Computed values

* In2Ga3N5 (space group C2): PBEsol hole effective mass (harmonic mean over directions) 0.201 m0
* ordered Cs0.5K0.5I (space group #164): PBEsol hole effective mass (harmonic mean over directions) 0.925 m0, G_VRH 4.99 GPa, Hill-averaged Young's modulus 13.08 GPa, elastic stiffness coefficient c11 15.03 GPa, elastic stiffness coefficient c12 9.30 GPa
* lanthanum aluminate (space group #74), biaxial ε_∥ = +2.4%, (001) plane: r2SCAN+D4 (remark: doubtful) hole effective mass (harmonic mean over directions) 1.643 m0
* NaBaHfBiO6 (space group #131): PBE (remark: doubtful) hole effective mass (harmonic mean over directions) 2.019 m0
* LaYO3 (space group P3m1), +4.5% biaxial strain in the (10-10) plane: LDA (remark: doubtful) hole effective mass (harmonic mean over directions) 1.639 m0
* ordered W0.5Mo0.5SSe (space group #6), biaxial ε_∥ = -3%, (001) plane: GLLB-SC hole effective mass (harmonic mean over directions) 0.961 m0
* ordered In0.5Al0.5N (space group #156), +2.25% strain applied along the [1-100] axis: PBE+D3(BJ) hole effective mass (harmonic mean over directions) 0.418 m0, strain energy 4.180 meV per atom, axial stress under uniaxial loading (tensile positive) 4.570 GPa
* HfSnO4 (space group P21/m): PBEsol (remark: doubtful) hole effective mass (harmonic mean over directions) 1.919 m0
* MgZnO2 (space group Pmn21): PBE hole effective mass (harmonic mean over directions) 0.841 m0
* MoSeTe (space group P63mc): rVV10 hole effective mass (harmonic mean over directions) 1.135 m0, G_VRH 29.20 GPa, Hill-averaged Young's modulus 72.19 GPa, elastic stiffness coefficient c11 135.5 GPa, elastic stiffness coefficient c12 34.97 GPa
* Zr3Ge3Si6N16 (space group #1): SCAN (remark: doubtful) hole effective mass (harmonic mean over directions) 2.463 m0
* MgCdZnO3 (space group #4), +3% (001) biaxial strain, out-of-plane dimension fixed: PBEsol (remark: doubtful: it relaxed to a cell whose proportions differ from the given one's by over 8%) hole effective mass (harmonic mean over directions) 0.630 m0, strain energy 19.28 meV per atom, average of the two in-plane principal stresses (tension taken as positive) 7.641 GPa